Simulation summary

1. Y4SnSbSe2 [P2/m]: HSE06 enthalpy of formation -1.58 eV/atom